PET-OMAD-S+D3(BJ) (machine-learned potential) run on RbHg2InTe4 (space group I222) (remark: doubtful: it relaxed to a cell whose proportions differ from the given one's by over 8%) finished: mean atomic volume = 34 A^3/atom
rev-vdW-DF2 run on Al₁₂NbTi₃ (space group Im3̄m, cubic) finished: power reflection coefficient at 589 nm = 48.91 %, index of refraction n for 589 nm light = 2.980, extinction coefficient k at 589 nm = 2.737, index of refraction n for 193 nm light = 0.814, extinction coefficient k at 193 nm = 3.171